DFT results

## one Au adatom at the A step of Ru(0001), the step with a square microfacet
DFT (PBEsol) results
remark: the same calculation in r2SCAN+rVV10 missed its lab check on metal adatoms
adsorption energy at the step's foot, from the free atom (negative if bound): -4.438 eV

## one Ag adatom at the triangular-microfaceted B step of the Re(0001) surface
r2SCAN+rVV10 results
remark: this method missed its lab check on metal adatoms
adsorption energy at the step's foot, from the free atom (negative if bound): -3.360 eV

## single silver adatom at a close-packed step of Au(100)
RPBE results
remark: the same calculation in r2SCAN+rVV10 missed its lab check on metal adatoms
adsorption energy at the step's foot, from the free atom (negative if bound): -2.004 eV

## single magnesium adatom at a close-packed step of Al(100)
r2SCAN+rVV10 results
remark: this method missed its lab check on metal adatoms
adsorption energy at the step's foot, from the free atom (negative if bound): -1.776 eV

## a single Ag adatom at an A step (with a square microfacet) of Zr(0001)
RPBE results
remark: the same calculation in r2SCAN+rVV10 missed its lab check on metal adatoms; the slab's magnetism may be an artefact
adsorption energy at the step's foot, from the free atom (negative if bound): -2.810 eV

## one Zr adatom at the A step of Ir(111), the step with a square microfacet
DFT (PBEsol) results
remark: the same calculation in r2SCAN+rVV10 missed its lab check on metal adatoms
adsorption energy at the step's foot, from the free atom (negative if bound): -9.811 eV

## one W adatom at the A step of Zn(0001), the step with a square microfacet
DFT (PBEsol) results
remark: the same calculation in r2SCAN+rVV10 missed its lab check on metal adatoms; the adatom is metastable, as it's lower once it enters or rearranges the surface; the adatom is partly embedded, or the surface buckles under it; probably depends on the cell's size
adsorption energy at the step's foot, from the free atom (negative if bound): -5.703 eV

## one Au adatom at the triangular-microfaceted B step of the Pd(111) surface
r2SCAN+rVV10 results
remark: this method missed its lab check on metal adatoms; the slab's magnetism may be an artefact
adsorption energy at the step's foot, from the free atom (negative if bound): -3.950 eV

## one Ni adatom at the triangular-microfaceted B step of the Rh(111) surface
r2SCAN+rVV10 results
remark: this method missed its lab check on metal adatoms; the slab's magnetism may be an artefact
adsorption energy at the step's foot, from the free atom (negative if bound): -4.526 eV

## one Zr adatom at the triangular-microfaceted B step of the Hf(0001) surface
r2SCAN+rVV10 results
remark: this method missed its lab check on metal adatoms; the slab's magnetism may be an artefact
adsorption energy at the step's foot, from the free atom (negative if bound): -5.844 eV

## single platinum adatom at a close-packed step of Ag(100)
RPBE results
remark: the same calculation in r2SCAN+rVV10 missed its lab check on metal adatoms; the adatom is metastable, as it's lower once it enters or rearranges the surface
adsorption energy at the step's foot, from the free atom (negative if bound): -3.954 eV